Computed values

AgIn2Te3At in Cm / r2SCAN+rVV10 / energy above the hull (EAH): 17 meV/atom / density: 6.04 g/cm3 / formation energy per atom including spin-orbit coupling: -0.337 eV atom⁻¹
Zn2GeSe4 in I-4 / DFT (r2SCAN) / 11 component of the elastic stiffness tensor in Voigt notation: 68.9 GPa / 12 component of the elastic stiffness tensor in Voigt notation: 39.4 GPa / 13 component of the elastic stiffness tensor in Voigt notation: 30.4 GPa / 33 component of the elastic stiffness tensor in Voigt notation: 65.0 GPa / 44 component of the elastic stiffness tensor in Voigt notation: 33.3 GPa / 66 component of the elastic stiffness tensor in Voigt notation: 43.9 GPa